Simulation summary

bixbyite In2O3 (space group Ia-3), Zn_In–H_i complex, on In bonded to 6 O at 2.19 Å on average, magnetization 1 μB per cell at charge +1 and 0 μB per cell at charge 0, not the lowest-energy form at charge 0
functional: DD-r2SCAN
(+/0) charge transition level above the VBM: 1.08 eV
(+/0) charge transition level below the CBM: 2.44 eV

Si2CN4 (space group Aea2), Sc_C defect
functional: G0W0 from r2SCAN + r2SCAN relaxation energies
remark: less sure for a partly filled d or f shell; an unsure finite-size correction; the host's gap may be too narrow; not converged with the cell's size; not checked against measurements
(3+/2+) charge transition level above the VBM: 1.84 eV

quartz (SiO2) (space group P3_221), Ag_Si defect, M_tot = 0 μ_B at q = -1, M_tot = 1 μ_B at q = -2
functional: DFT-HSE06
(−/2−) charge transition level above the VBM: 4.57 eV
(−/2−) charge transition level below the CBM: 3.26 eV

wurtzite GaN, Ge_Ga–V_N complex, M_tot = 1 μ_B at q = +1, M_tot = 0 μ_B at q = 0
functional: DFT-r2SCAN
remark: this method missed its lab check
(+/0) charge transition level above the VBM: 1.92 eV
(+/0) charge transition level below the CBM: 0.45 eV

zinc-blende ZnS (space group F-43m), Ni_i defect
functional: G0W0 from r2SCAN + r2SCAN relaxation energies
remark: a lower state may be missing; less sure for a partly filled d or f shell; the host's gap may be too narrow; not converged with the cell's size; not checked against measurements
(+/0) charge transition level above the VBM: 2.23 eV

ordered Ga0.5Al0.5Sb (space group P-4m2), Ni_i defect, alloy with an ordered atomic arrangement
functional: r2SCAN+rVV10 with HSE06 band edges
remark: a lower state may be missing; spin-orbit coupling matters here, and is left out; less sure for a partly filled d or f shell
(+/0) charge transition level above the VBM: 0.15 eV
(+/0) charge transition level below the CBM: 0.95 eV

interstitial B inside the layer in free-standing monolayer InSe
functional: rev-vdW-DF2
remark: such values missed their lab check
(2+/+) charge transition level above the VBM: -0.92 eV
(2+/+) charge transition level below the CBM: 2.38 eV
Fermi-level position of the +2/+1 charge-state transition, with the vacuum level as zero: -7.08 eV

Al2SbAs (space group P-4m2), Zn on Al's site, an ordered alloy
functional: DD-RSH-CAM
remark: spin-orbit coupling matters here, and is left out; may be too deep; not converged with the cell's size; this method missed its lab check
(0/−) charge transition level above the VBM: 0.36 eV
(0/−) charge transition level below the CBM: 1.06 eV

sinoite (Si2N2O), P_Si defect, overall spin moment 1 μB when the defect charge is -2, 0 μB when it is -3, metastable arrangement when it is -2
functional: DFT-r2SCAN
remark: it has rearranged away from the named sites; one charge is never the lowest (negative U); this method missed its lab check
(2−/3−) charge transition level above the VBM: 4.97 eV
(2−/3−) charge transition level below the CBM: 0.66 eV

ordered Mg0.5Zn0.5O (space group Pmc2_1), N_O defect, ordered alloy, Wyckoff position 2a, neighbors: 2 Mg + 2 Zn, mean distance 1.98 Å
functional: DD-RSH-CAM
remark: a charge may not be stable; the host's gap may be too wide; this method missed its lab check
(4+/3+) charge transition level above the VBM: 1.12 eV
(4+/3+) charge transition level below the CBM: 4.61 eV

diamond cubic Si, Te_Si–Te_Si complex, M_tot = 0 μ_B at q = +2, M_tot = 1 μ_B at q = +1
functional: DFT-HSE06
remark: it has rearranged away from the named sites
(2+/+) charge transition level above the VBM: 0.82 eV
(2+/+) charge transition level below the CBM: 0.31 eV

3C-SiC, P_Si–V_Si complex, most stable configuration of each charge state
functional: DD-r2SCAN
remark: the spin is unsure; not checked against measurements
(0/−) charge transition level above the VBM: 2.12 eV
∂(ε(0/-1) − E_VBM)/∂P: 1 meV/GPa
pressure coefficient of the depth of the (0/-1) charge transition level below the conduction band edge: -3 meV/GPa